First-principles data

We ran HISS on the (010) surface of La5NS4 [R-3m] (7.9 Å film) (remark: doubtful: it includes the strain energy of another functional's geometry) and found that its γ_surf is 1.1 J m⁻².
When the (100) surface of TiIn3 [I4/mmm] (4.2 Å film) is calculated with r²SCAN, the workfunction is 4.0 eV.
When a neutral Ca vacancy (V_{Ca}) (4-fold site) in Ca5Ge3 [I4/mcm, No. 140] (32-atom supercell, Ge-rich conditions) is calculated with HSE (remark: doubtful: it includes the strain energy of another functional's geometry), the defect formation enthalpy ΔHf is 1.4 eV.
When the (001) face of rock-salt USb (t_film = 12.2 Å) is calculated with GGA-PBEsol, the total magnetic moment per atom is 1.3 Bohr magnetons per atom.
We ran HSE on a Se-on-Br substitution (Se_{Br}) in a sheet of ScBr3 (16.7% Se doping) and found that its computed widest band gap in the vicinity of the Fermi level is 1.981 eV, its computed occupied-unoccupied gap is 1.757 eV, its net spin magnetic moment per cell is 1 μ_B and its maximum spin magnetic moment on a single atom is 0.657 μ_B.
We ran MS1 on the (110) face of Cr5Mo4 [I4/mmm, No. 139] (t_film = 6.3 Å) and found that its workfunction is 4.7 eV.
We ran GGA-PBEsol on the (11-20) surface of La2PtPd [R-3m] (6.3 Å film) and found that its N(E) within ~0.2 eV of EF is 0.684 states/eV per atom.
When a neutral Zn vacancy (V_{Zn}) (next to 10 Zn) in Zn11NiY [P-1, No. 2] (vs. pure elements, 26 atoms/cell) is calculated with WC (remark: doubtful: it includes the strain energy of another functional's geometry), the defect formation enthalpy ΔHf is 1.4 eV.
We ran r²SCAN on GaPtZrLi [F-43m, No. 216] and found that its mean atomic volume is 16 Å^3/atom.
When a neutral Sc vacancy (V_{Sc}) (next to 1 As, 2 Se and 3 Te) in Sc6As2Te3Se [C2/m, No. 12] (supercell of 36 atoms) is calculated with HSE, the N(E) within ~0.4 eV of EF is 0.367 states/eV per atom.
When Sn2SrGe2 [P-3m1, No. 164] is calculated with GGA-PBEsol, the mean atomic volume is 27 Å^3/atom.
We ran r²SCAN+SOC on the (010) face of GeSi3C3Sn [Amm2, No. 38] (t_film = 17.2 Å) and found that its γ_surf is 1.5 J m⁻².
We ran GGA-PBEsol on a neutral Co vacancy (V_{Co}) in CuCoMgO4 [Imma, No. 74] (vs. pure elements, 28 atoms/cell) (remark: doubtful) and found that its defect formation enthalpy ΔHf is 5.5 eV.
We ran GGA-PBEsol on a Fe-on-Ge substitution (Fe_{Ge}) in SnGeO4 [Cmmm, No. 65] (1 in every 8 substituted) (remark: doubtful) and found that its substitution energy E_sub is 1.7 eV.
When a Pt-on-Cr substitution (Pt_{Cr}) in AlGa2CrO6 [R3, No. 146] (1 in every 4 substituted) is calculated with DD-r²SCANH (remark: doubtful: the run may have ended in a false, metastable or unconverged electronic or spin state), the computed widest band gap in the vicinity of the Fermi level is 3.131 eV and the computed occupied-unoccupied gap is 0.000 eV.
When a Mo-on-W substitution (Mo_{W}) in WV3 [P4/mmm, No. 123] (1 in every 8 substituted) is calculated with r²SCAN-L, the N(E) within ~0.4 eV of EF is 1.362 states/eV per atom.
When the (110) face of SnAg4 [I4/m, No. 87] (t_film = 4.6 Å) is calculated with r²SCAN, the γ_surf is 1.0 J m⁻².
When a Cu-on-Os substitution (Cu_{Os}) in Os2Th [Fd-3m, No. 227] (1 in every 16 substituted) is calculated with r²SCAN+rVV10, the N(E) within ~0.4 eV of EF is 0.904 states/eV per atom.
When Al3Au2Y3 [P-62m, No. 189] is calculated with HSE, the N(E) within ~0.4 eV of EF is 0.473 states/eV per atom.
We ran PET-OMat-S (machine-learned potential) on CaPb [P4/mmm] and found that its mean atomic volume is 30 Å^3/atom.
When Fe9Ge [C2/m, No. 12] is calculated with MACE-MPA-0 (machine-learned potential), the lowest zone-centre optic mode frequency (negative when imaginary) is 136.9 1/cm.
When the (100) face of Zn3CdO4 [I-42m, No. 121] (t_film = 9.4 Å) is calculated with GGA-PBEsol, the conduction band minimum below the vacuum level is 6.0 eV.
When a neutral Ga vacancy (V_{Ga}) in GaCuSrSi2 [I-4m2, No. 119] (supercell of 25 atoms) is calculated with r²SCAN, the mean radial displacement of the defect's first coordination shell (positive outward) is 0.001 angstrom and the largest displacement magnitude among host-lattice atoms is 0.159 angstrom.
We ran rVV10 on a neutral Pd vacancy (V_{Pd}) (site 1 of 2) in Pd6YCa [P-6m2, No. 187] (vs. pure elements, 24 atoms/cell) (remark: doubtful: it includes the strain energy of another functional's geometry) and found that its defect formation enthalpy ΔHf is 1.0 eV.
When Sn2RbKO3 [R-3m, No. 166] is calculated with MACE-MPA-0 (machine-learned potential), the mean atomic volume is 24 Å^3/atom.
We ran SOGGA11 on Ge substituting for Pd in B2 PdAl [Pm-3m] (1 in 16) and found that its N(E) within ~0.4 eV of EF is 0.310 states/eV per atom.
When a Pb-on-In substitution (Pb_{In}) (site 1 of 3) in GaIn5Sb6 [Pmm2, No. 25] (1 in every 20 substituted) is calculated with r²SCAN, the lattice parameter a is 4.594 angstrom, the length of lattice vector b is 13.85 angstrom, the c lattice constant is 6.496 angstrom, the mean dopant-site bond length (CN = 4) is 2.961 angstrom and the relative variation of the volume per atom is 0.872 %.
When Nb substituting for Mg in MgSiO3 post-perovskite [Cmcm] (1 in 12) is calculated with r²SCAN+rVV10 (remark: doubtful: it includes the strain energy of another functional's geometry), the substitution energy E_sub is 5.5 eV.
We ran PET-MAD-S 1.6 (machine-learned potential) on the (100) surface of BaLaS2F [P4/nmm] (4.2 Å film) and found that its γ_surf is 0.6 J m⁻².
We ran LDA on a Ge-on-Co substitution (Ge_{Co}) in D019 Co3Mo (1 in every 18 substituted) (remark: doubtful: it includes the strain energy of another functional's geometry) and found that its substitution energy E_sub is 0.1 eV.
We ran HSE on the (100) surface of Sr2In2O5 [C2/m] (19.2 Å film) and found that its γ_surf is 0.6 J m⁻².
When the (11-20) face of Hg3CdS2Te2 [R3m, No. 160] (t_film = 8.7 Å) is calculated with MACE-MPA-0+D3(BJ) (machine-learned potential), the γ_surf is 0.2 J m⁻².